zirconium nitride (P-62m, No. 189)
functional: TM
average DOS within approximately ±0.2 eV of the Fermi level: 0.713 states/eV per atom

As1 Ga2 N1 (R3m, No. 160), at 12 GPa
functional: HISS
average DOS within approximately ±0.2 eV of the Fermi level: 0.067 states/eV per atom

La1 N1 Rh1 Si1 (P4/nmm, No. 129)
functional: r2SCAN+SOC
average DOS within approximately ±0.2 eV of the Fermi level: 0.327 states/eV per atom

Au3 In2 P5 (R3m, No. 160)
functional: HSE06
average DOS within approximately ±0.2 eV of the Fermi level: 0.443 states/eV per atom